Q: What does HSE06 on r²SCAN geometries give for an O atom (bonded to 3 Ga; 2.87 Å from the defect) at interstitial H (charge -1; as a hydroxyl; nearest metals Zn at 2.4 Å, Zn at 2.4 Å, Ga at 2.5 Å, In at 2.9 Å and Ga at 2.9 Å) in underdense amorphous InGaZnO4 of density 5.53 g/cm³ (remark: such values missed their lab check; a learned potential made the glass; metals trap two of the electrons, and in HSE06 such forms are almost never as stable as charge +1; includes a lasting rearrangement of the glass)?
A: The quadrupole coupling C_Q of ¹⁷O is 5.93 MHz.

Q: What does HSE06 on r²SCAN geometries give for an O atom (bonded to 1 Ga and 2 Zn; 2.69 Å from the defect) at an O vacancy holding one H (charge +1; as H on metal; the missing O was bonded to 2 In and 1 Zn; nearest metals In at 2.0 Å, Zn at 2.1 Å, In at 2.1 Å, Ga at 3.5 Å and In at 3.5 Å) in amorphous indium gallium zinc oxide with an atomic ratio of In:Ga:Zn = 4:2:3 (remark: such values missed their lab check; a learned potential made the glass; the sign means little, as η is near 1)?
A: The quadrupole coupling C_Q of ¹⁷O is 3.49 MHz.

Task: estimate the r2SCAN result for an O atom (bonded to 4 Zn; 2.87 Å from the defect) at an O vacancy holding one H (charge -1; as H on metal; the missing O was bonded to 1 In, 2 Ga and 1 Zn; nearest metals Ga at 1.7 Å, Ga at 1.7 Å, Zn at 1.9 Å, In at 2.6 Å and Ga at 3.2 Å) in amorphous In-Ga-Zn oxide (In:Ga:Zn = 1:3:6) (remark: such values missed their lab check; a learned potential made the glass; metals trap two of the electrons, and in HSE06 such forms are almost never as stable as charge +1).
Answer: quadrupole coupling C_Q of ¹⁷O -1.15 MHz and field-gradient asymmetry η 0.49

Task: estimate the HSE06 on r²SCAN geometries result for an O atom (bonded to 3 Ga at 1.85 to 1.94 Å) in amorphous In-Ga-O with In:Ga = 1:5 (no defects, quench #2) (remark: such values missed their lab check; a learned potential made the glass).
Answer: quadrupole coupling C_Q of ¹⁷O 6.84 MHz

Q: What does r2SCAN give for an O atom (bonded to 3 Ga at 1.86 to 1.99 Å) in Ga2O3 (amorphous) (no defects, quench #4) (remark: such values missed their lab check; a learned potential made the glass)?
A: The quadrupole coupling C_Q of ¹⁷O is 5.44 MHz and the field-gradient asymmetry η is 0.67.

Q: What does LAK on r²SCAN geometries give for an O atom (bonded to 1 In, 1 Ga and 1 Zn at 1.85 to 2.15 Å) in amorphous indium gallium zinc oxide with an atomic ratio of In:Ga:Zn = 4:1:1 (no defects, quench #2) (remark: such values missed their lab check; a learned potential made the glass)?
A: The quadrupole coupling C_Q of ¹⁷O is 4.31 MHz.

Q: What does LAK on r²SCAN geometries give for an O atom (bonded to 3 In; 3.67 Å from the defect) at interstitial H (charge +1; as a hydroxyl; nearest metals In at 2.7 Å, In at 2.7 Å, In at 2.8 Å, In at 3.1 Å and In at 3.3 Å) in amorphous In2O3 (remark: such values missed their lab check; a learned potential made the glass; includes a lasting rearrangement of the glass)?
A: The quadrupole coupling C_Q of ¹⁷O is 4.38 MHz.

Task: estimate the LAK on r²SCAN geometries result for an O atom (bonded to 4 Zn; 3.80 Å from the defect) at an O vacancy holding one H (charge -1; as H on metal; the missing O was bonded to 1 In and 3 Zn; nearest metals Zn at 1.9 Å, Zn at 2.0 Å, Zn at 2.1 Å, In at 2.1 Å and Zn at 3.0 Å) in amorphous In-Zn-O with In:Zn = 1:3 (remark: such values missed their lab check; a learned potential made the glass; it may ionize in a larger cell; metals trap two of the electrons, and in HSE06 such forms are almost never as stable as charge +1; the sign means little, as η is near 1).
Answer: quadrupole coupling C_Q of ¹⁷O -2.29 MHz

Q: What does LAK on r²SCAN geometries give for an O atom (bonded to 2 In and 1 Ga; 3.01 Å from the defect) at an O vacancy holding two H (charge 0; as two H on metals; the missing O was bonded to 1 In, 1 Ga and 1 Zn; nearest metals Zn at 1.9 Å, Ga at 1.9 Å, In at 2.3 Å, Zn at 3.4 Å and Zn at 3.5 Å) in amorphous indium gallium zinc oxide with an atomic ratio of In:Ga:Zn = 5:1:6 (remark: such values missed their lab check; a learned potential made the glass)?
A: The quadrupole coupling C_Q of ¹⁷O is -4.20 MHz.

Q: What does HSE06 on r²SCAN geometries give for an O atom (bonded to 3 In at 2.06 to 2.15 Å) in amorphous indium gallium zinc oxide with an atomic ratio of In:Ga:Zn = 10:1:1 (no defects, quench #1) (remark: such values missed their lab check; a learned potential made the glass)?
A: The quadrupole coupling C_Q of ¹⁷O is 2.85 MHz.

Task: estimate the HSE06 on r²SCAN geometries result for an O atom (bonded to 4 In at 2.09 to 2.31 Å) (the lower in coupling of 2 such) in amorphous In-Ga-O with In:Ga = 3:1 (no defects, quench #1) (remark: such values missed their lab check; a learned potential made the glass).
Answer: quadrupole coupling C_Q of ¹⁷O 2.26 MHz

Task: estimate the r²SCAN with semicore states result for an O atom (bonded to 2 In and 1 Ga at 1.84 to 2.17 Å) in amorphous indium gallium zinc oxide with an atomic ratio of In:Ga:Zn = 2:2:1 (no defects, quench #4) (remark: such values missed their lab check; a learned potential made the glass).
Answer: quadrupole coupling C_Q of ¹⁷O 4.39 MHz